r²SCAN+rVV10 shifted to the HSE06 gap gives triclinic KBiCl6 [P1] an absorption threshold for vertical transitions at α = 1 μm⁻¹ of 3.10 eV, a calculated excess of the optical onset over the energy gap of 0.04 eV, an absorption threshold for vertical transitions at α = 10 μm⁻¹ of 3.32 eV, a linear absorption coefficient (direct transitions, 589 nm) of 0.00 per μm and a limiting efficiency of a 0.5-micrometre-thick solar cell based on the direct absorption spectrum of 3.4 %. r²SCAN shifted to the HSE06 gap predicts that trigonal Ba3Rh2H12 [P-3m1] has an absorption threshold for vertical transitions at α = 1 μm⁻¹ of 4.31 eV, a calculated excess of the optical onset over the energy gap of 0.25 eV, an absorption threshold for vertical transitions at α = 10 μm⁻¹ of 4.66 eV, a linear absorption coefficient (direct transitions, 589 nm) of 0.00 per μm and a limiting efficiency of a 0.5-micrometre-thick solar cell based on the direct absorption spectrum of 0.0 %. r²SCAN shifted to the HSE06 gap gives triclinic EuHP4O12 [P-1] an absorption threshold for vertical transitions at α = 1 μm⁻¹ of 3.85 eV, a calculated excess of the optical onset over the energy gap of 0.02 eV, an absorption threshold for vertical transitions at α = 10 μm⁻¹ of 4.72 eV, a linear absorption coefficient (direct transitions, 589 nm) of 0.00 per μm and a limiting efficiency of a 0.5-micrometre-thick solar cell based on the direct absorption spectrum of 0.1 %. r²SCAN+U shifted to the HSE06 gap gives Fe2P2O7 [P-1] an absorption threshold for vertical transitions at α = 1 μm⁻¹ of 4.27 eV, a calculated excess of the optical onset over the energy gap of 0.07 eV, an absorption threshold for vertical transitions at α = 10 μm⁻¹ of 6.51 eV, a linear absorption coefficient (direct transitions, 589 nm) of 0.00 per μm and a limiting efficiency of a 0.5-micrometre-thick solar cell based on the direct absorption spectrum of 0.0 %. r²SCAN+U shifted to the HSE06 gap gives orthorhombic Na2MnF4 [Pbam] an absorption threshold for vertical transitions at α = 1 μm⁻¹ of 5.86 eV, a calculated excess of the optical onset over the energy gap of 1.04 eV, an absorption threshold for vertical transitions at α = 10 μm⁻¹ of 8.38 eV, a linear absorption coefficient (direct transitions, 589 nm) of 0.00 per μm and a limiting efficiency of a 0.5-micrometre-thick solar cell based on the direct absorption spectrum of 0.0 %. r²SCAN shifted to the HSE06 gap gives CsRb(IO3)2 [Pm] an absorption threshold for vertical transitions at α = 1 μm⁻¹ of 4.10 eV, a calculated excess of the optical onset over the energy gap of 0.04 eV, an absorption threshold for vertical transitions at α = 10 μm⁻¹ of 4.69 eV, a linear absorption coefficient (direct transitions, 589 nm) of 0.00 per μm and a limiting efficiency of a 0.5-micrometre-thick solar cell based on the direct absorption spectrum of 0.0 %. r²SCAN shifted to the HSE06 gap gives monoclinic Li3TaO4 [P2/c] an absorption threshold for vertical transitions at α = 1 μm⁻¹ of 6.35 eV, a calculated excess of the optical onset over the energy gap of 0.12 eV, an absorption threshold for vertical transitions at α = 10 μm⁻¹ of 6.60 eV, a linear absorption coefficient (direct transitions, 589 nm) of 0.00 per μm and a limiting efficiency of a 0.5-micrometre-thick solar cell based on the direct absorption spectrum of 0.0 %. r²SCAN+rVV10 shifted to the HSE06 gap gives Ba3BPS7 [Pnma] an absorption threshold for vertical transitions at α = 1 μm⁻¹ of 3.69 eV, a calculated excess of the optical onset over the energy gap of 0.44 eV, an absorption threshold for vertical transitions at α = 10 μm⁻¹ of 4.41 eV, a linear absorption coefficient (direct transitions, 589 nm) of 0.00 per μm and a limiting efficiency of a 0.5-micrometre-thick solar cell based on the direct absorption spectrum of 0.9 %. r²SCAN+U shifted to the HSE06 gap predicts that Na3Co(NO2)6 [R-3] has an absorption threshold for vertical transitions at α = 1 μm⁻¹ of 4.23 eV, a calculated excess of the optical onset over the energy gap of 0.02 eV, an absorption threshold for vertical transitions at α = 10 μm⁻¹ of 4.25 eV, a linear absorption coefficient (direct transitions, 589 nm) of 0.00 per μm and a limiting efficiency of a 0.5-micrometre-thick solar cell based on the direct absorption spectrum of 0.0 %. r²SCAN shifted to the HSE06 gap predicts that hexagonal La3WO6(BO3) [P63] has an absorption threshold for vertical transitions at α = 1 μm⁻¹ of 5.00 eV, a calculated excess of the optical onset over the energy gap of 0.15 eV, an absorption threshold for vertical transitions at α = 10 μm⁻¹ of 5.18 eV, a linear absorption coefficient (direct transitions, 589 nm) of 0.00 per μm and a limiting efficiency of a 0.5-micrometre-thick solar cell based on the direct absorption spectrum of 0.0 %. r²SCAN+rVV10 shifted to the HSE06 gap gives KNaCl2 [R-3m] an absorption threshold for vertical transitions at α = 1 μm⁻¹ of 6.55 eV, a calculated excess of the optical onset over the energy gap of 0.02 eV, an absorption threshold for vertical transitions at α = 10 μm⁻¹ of 7.22 eV, a linear absorption coefficient (direct transitions, 589 nm) of 0.00 per μm and a limiting efficiency of a 0.5-micrometre-thick solar cell based on the direct absorption spectrum of 0.0 %. r²SCAN shifted to the HSE06 gap predicts that monoclinic SrBiF7 [P21/m] has an absorption threshold for vertical transitions at α = 1 μm⁻¹ of 4.54 eV, a calculated excess of the optical onset over the energy gap of 0.29 eV, an absorption threshold for vertical transitions at α = 10 μm⁻¹ of 4.88 eV, a linear absorption coefficient (direct transitions, 589 nm) of 0.00 per μm and a limiting efficiency of a 0.5-micrometre-thick solar cell based on the direct absorption spectrum of 0.0 %. r²SCAN shifted to the HSE06 gap gives orthorhombic BaYCuO3 [Cmcm] an absorption threshold for vertical transitions at α = 1 μm⁻¹ of 4.56 eV, a calculated excess of the optical onset over the energy gap of 0.28 eV, an absorption threshold for vertical transitions at α = 10 μm⁻¹ of 4.63 eV, a linear absorption coefficient (direct transitions, 589 nm) of 0.00 per μm and a limiting efficiency of a 0.5-micrometre-thick solar cell based on the direct absorption spectrum of 0.0 %. r²SCAN shifted to the HSE06 gap predicts that orthorhombic Ca3H5Cl [Cmcm] has an absorption threshold for vertical transitions at α = 1 μm⁻¹ of 3.89 eV, a calculated excess of the optical onset over the energy gap of 0.92 eV, an absorption threshold for vertical transitions at α = 10 μm⁻¹ of 4.20 eV, a linear absorption coefficient (direct transitions, 589 nm) of 0.00 per μm and a limiting efficiency of a 0.5-micrometre-thick solar cell based on the direct absorption spectrum of 0.3 %. r²SCAN shifted to the HSE06 gap gives trigonal PbPtTeO6 [P-31c] an absorption threshold for vertical transitions at α = 1 μm⁻¹ of 3.32 eV, a calculated excess of the optical onset over the energy gap of 0.14 eV, an absorption threshold for vertical transitions at α = 10 μm⁻¹ of 3.98 eV, a linear absorption coefficient (direct transitions, 589 nm) of 0.00 per μm and a limiting efficiency of a 0.5-micrometre-thick solar cell based on the direct absorption spectrum of 2.1 %. r²SCAN+rVV10 shifted to the HSE06 gap predicts that monoclinic Cs2HgI4 [P21/m] has an absorption threshold for vertical transitions at α = 1 μm⁻¹ of 2.85 eV, a calculated excess of the optical onset over the energy gap of 0.02 eV, an absorption threshold for vertical transitions at α = 10 μm⁻¹ of 3.35 eV, a linear absorption coefficient (direct transitions, 589 nm) of 0.00 per μm and a limiting efficiency of a 0.5-micrometre-thick solar cell based on the direct absorption spectrum of 6.3 %.